DFT results

PPtSr [No. 187]
functional: GGA-PBEsol
phonon-limited basal-plane resistivity at room temperature: 19.57 μΩ·cm
phonon-limited electrical resistivity ρc at room temperature: 255.7 μΩ·cm
electron-phonon coupling constant λ: 0.593
electron MFP at room temperature: 5.246 nm

two-layer pseudowollastonite (CaO3Si), +1.2% uniaxial strain along [001]
functional: M06-SX
calculated direct band gap: 6.811 eV